First-principles data

MoS2, sheet, -0.8% in-plane biaxial strain; DFT-PBE; electron affinity 4.06 eV